DFT (r2SCAN) predicts that SnGa4O8 [C2/m, monoclinic] (temperature: 300) has a lattice thermal conductivity along c at 300 K by the Boltzmann equation in r2SCAN of 11.71 W/(m K).

DFT (r2SCAN) predicts that HfSn3O8 [Pmmm] (temperature: 300) has a lattice thermal conductivity along c at 300 K by the Boltzmann equation in r2SCAN of 44.30 W/(m K).

DFT (r2SCAN) predicts that Mg6SiO8 [Fm-3m] (temperature: 300) has a lattice thermal conductivity along c at 300 K by the Boltzmann equation in r2SCAN of 16.97 W/(m K).

DFT (r2SCAN) predicts that behierite (tantalum borate) (temperature: 300, grain: 1000) has a lattice thermal conductivity along c at 300 K by the Boltzmann equation in r2SCAN of 52.05 W/(m K).